Calculated properties

1. non-crystalline InGaZnO4 formed by cooling at 3 kelvin per picosecond, In atom (bonded to 6 O; 2.68 Å from the defect) at interstitial H (charge +1; as a hydroxyl; nearest metals Ga at 2.5 Å, Ga at 2.5 Å, In at 2.7 Å, In at 2.7 Å and In at 3.0 Å): DFT (r2SCAN) (remark: not checked against measurements; a learned potential made the glass; without the cell's charged background, about 0.2 eV higher per unit of positive charge; with the core hole its sign may differ) In 1s BE shift (initial state only) vs. mean In BE of the defect-free film -0.23 eV, In 1s BE shift (initial state only, same atom, defective minus pristine) 0.26 eV